r²SCAN+rVV10 run on LiTiON(0001) surface (space group P-3m1, trigonal) finished: VBM depth below vacuum (semi-local functional) = 4.96 eV, electron affinity χ from a semilocal functional = 3.64 eV